[r2SCAN+rVV10] Ba4Bi2O (I4mm), (101) surface: surface energy = 0.63 J/m²
[r2SCAN+rVV10] CaCd3Se4 (I-42m), (102) surface: surface energy = 0.49 J/m²
[r2SCAN+rVV10] Ag4 Zn2 Zr3 (Cccm), (130) surface: surface energy = 2.01 J/m²
[r2SCAN meta-GGA] B2 Ba3 Pt7 (R-3m), (10-14) surface: surface energy = 0.79 J/m²
[r2SCAN+rVV10] Bi2 Ca1 (Cmcm), (041) surface: surface energy = 0.64 J/m²
[r2SCAN+rVV10] Ni1 Sn2 Y3 (Pnma), (201) surface: surface energy = 1.28 J/m²
[r2SCAN meta-GGA] O1 V1 (Pmmn), (201) surface: surface energy = 1.91 J/m²
[DFT (PBEsol)] Mg3 Ni1 Rh2 (Cmmm), (131) surface, no spin: surface energy = 1.66 J/m²
[r2SCAN meta-GGA] Ge, (111) surface: surface energy = 1.35 J/m² [observed: surface energy = 1.1 J/m² ((111) face)]
[r2SCAN meta-GGA] Y5Si3C (P63/mcm), (10-12) surface: surface energy = 1.08 J/m²
[r2SCAN meta-GGA] GaAlO2 (Ima2), (110) surface: surface energy = 0.51 J/m²
[r2SCAN+rVV10] Ca2 In1 O6 Ta1 (P21/c), (001) surface: surface energy = 1.52 J/m²
[r2SCAN meta-GGA] Sc3 Se2 Te2 (C2/m), (31-1) surface: surface energy = 0.38 J/m²
[r2SCAN meta-GGA] As2 O8 Sr3 (R-3m), (01-18) surface: surface energy = 0.78 J/m²
[r2SCAN meta-GGA] tistarite (Ti2O3), (11-20) surface: surface energy = 1.45 J/m²
[r2SCAN+rVV10] La2SiO5 (C2/c), (11-1) surface: surface energy = 1.09 J/m²
[r2SCAN meta-GGA] LaTaN3 (P21/c), (001) surface (remark: may be polar): surface energy = 1.40 J/m²
[r2SCAN meta-GGA] Ba3 Ca1 Ir2 O9 (P-3m1), (01-11) surface: surface energy = 1.16 J/m²
[r2SCAN+rVV10] Dy4 Mg1 S7 (Cm), (001) surface: surface energy = 0.94 J/m²
[r2SCAN+rVV10] Bi1 In3 Te2 (I4/mmm), (110) surface: surface energy = 0.40 J/m²
[r2SCAN meta-GGA] As1 In4 P3 (Amm2), (100) surface: surface energy = 0.68 J/m²
[r2SCAN meta-GGA] Pt1 Ti3 (Pm-3n), (100) surface: surface energy = 2.24 J/m²
[r2SCAN+rVV10] Hg3 Mg1 Te4 (P-43m), (210) surface: surface energy = 0.30 J/m²
[r2SCAN+U] Ga1 Mn1 O5 Sb1 (Pbam), (111) surface: surface energy = 0.60 J/m²